Calculated properties

MACE-MPA-0 (machine-learned potential) gives rhombohedral Co2Pd2Ni3 [#160] a lowest q = 0 optical phonon frequency ν_opt (minus sign if imaginary) of 53.13 cm-1.
GGA-PBEsol gives Hf2ZrN2 [R3m] a lowest q = 0 optical phonon frequency ν_opt (minus sign if imaginary) of 69.06 cm-1.
GGA-PBEsol gives TiCo6Al5 [Cmmm] a lowest q = 0 optical phonon frequency ν_opt (minus sign if imaginary) of 166.4 cm-1.
GGA-PBEsol predicts that Pt6AuCu5 [Immm] has a lowest q = 0 optical phonon frequency ν_opt (minus sign if imaginary) of 60.60 cm-1.